* PtAg [P63/mmc]: PBE density of states within about 0.2 eV of the Fermi level 0.392 states/eV per atom, mean Fermi velocity 8.587 10⁵ m/s
* barium copper oxide (BaCu₃O₄) [Cmmm, #65]: LDA density of states within about 0.2 eV of the Fermi level 0.377 states/eV per atom
* Co₂PF [R3̄m, #166], at 4 GPa: PBEsol density of states within about 0.2 eV of the Fermi level 0.669 states/eV per atom, mean Fermi velocity 2.781 10⁵ m/s
* hcp Li [P63/mmc]: PBE density of states within about 0.2 eV of the Fermi level 0.490 states/eV per atom, mean Fermi velocity 7.863 10⁵ m/s